{"compound": "TiSi2", "space_group": "Fddd", "system": "Ru on Ti's site, with a the shortest axis and c the longest", "method": "RPBE", "remark": "not checked against measurements", "ΔE_f relative to the most stable Ru site (Ti-rich limit set by E_f = 0 for a native defect) [eV]": 0.00, "ΔE_f relative to the most stable Ru site (Si-rich limit set by E_f = 0 for a native defect) [eV]": 0.00, "ΔE_f relative to the most stable Ru site (midpoint chemical potentials) [eV]": 0.00}
{"compound": "Ir(111), with a quarter layer of O in fcc hollows (2×2)", "system": "N atom (bonded to 2 C and Ti; one of 2 alike) of intact adsorbed Ti(NMe2)4, coverage 0.98 per nm²", "method": "r2SCAN ΔSCF on r2SCAN+rVV10 geometries", "remark": "not checked against measurements; partly dissociated, with a bond stretched by over 18%", "N 1s core-electron binding energy shift (ΔCEBE) referenced to N attached to 2 C and one Ti in gaseous Ti(N(CH3)2)4 after addition of the work function of the surface without adsorbates [eV]": 0.33, "initial-state part of the N 1s shift (relative to N bonded to 2 C and Ti in gaseous Ti(NMe2)4, after adding the adsorbate-free surface's work function) [eV]": 2.12, "final-state (screening) part of the N 1s shift (relative to N bonded to 2 C and Ti in gaseous Ti(NMe2)4, after adding the adsorbate-free surface's work function) [eV]": -1.79}
{"compound": "rock salt Al0.67Sc0.33N with Ca on 6.25% of the cation sites and compensating vacancies on 2.08% of the N sites", "system": "stress-free, one quasi-random Al29Sc16Ca3N47 cell", "method": "r2SCAN+rVV10", "unit-cell volume per cation site [Å3]": 19.49}
{"compound": "HNEt2 adsorbed on hydroxylated anatase TiO2(001), with 4.7 terminal OH per nm²", "system": "coverage 0.78 per nm², reacted: C4H12N (with H from the surface, unbound)", "method": "ωB97M-V//r2SCAN+rVV10", "remark": "not checked against measurements; the real surface's reconstruction is left out; other products may be lower", "energy change on reactive adsorption of the gas-phase molecule (negative if exothermic) [eV]": -1.32}